Computed values

We ran ωB97X-D3(BJ) on the transition state of the gas-phase ligand exchange MoCp2Cl2 + Si2H6 → MoHCp2Cl + SiH3SiH2Cl (singlet-state reaction) and found that its Si-Cl distance (forming bond) is 3.03 Å and its Si-Cl Mayer bond order (forming bond) is 0.13.
We ran r2SCAN+rVV10 on a short-circuited TaN(111)/Hf0.5Zr0.5O2(001)/TaN(111) capacitor with a polar Pca2_1 film and Ta-terminated electrodes (8 cation planes thick, ordered alloy, rock-salt TaN strained to fit the film, abrupt single-domain model, polarization counted from cubic fluorite, with 1/2 F added for each outermost cation at its top interface, polarized toward the top interface, planes counted from the interface that the polarization points away from) (remark: not checked against measurements; an electrode reconstructed) and found that its density of states at the Fermi level in cation plane 1 is 0.31 per eV per cation, its density of states at the Fermi level in cation plane 2 is 0.015 per eV per cation, its density of states at the Fermi level in cation plane 3 is 0.0016 per eV per cation, its density of states at the Fermi level in cation plane 4 is 0.00020 per eV per cation, its density of states at the Fermi level in cation plane 5 is 0.00022 per eV per cation and its density of states at the Fermi level in cation plane 6 is 0.0028 per eV per cation.
We ran r2SCAN+rVV10 on an I atom (bonded to Hf; one of 2 alike) of intact adsorbed HfI4 on adsorbate-free (111) surface of CoSi2 with Si/Co/Si as its top three atomic layers (adsorbate coverage of 0.91 per nm²) (remark: at best metastable, as a reacted form is lower) and found that its bond length I-Hf is 2.70 Å and its height above the adsorbate-free surface's top heavy atom is 3.6 Å.
We ran r2SCAN+rVV10 on (Na, In)-codoped w-ZnO with Na on 4.17% and In on 4.17% of cation sites (zero external stress, single Zn44Na2In2O48 SQS cell, lowest-lying free (unconstrained) switching path found, 48-f.u. cell) and found that its volume per cation site (at the transition state) is 24.31 Å³, its c/a ratio (at the transition state) is 1.594 and its calculated band gap (at the transition state) is 1.10 eV.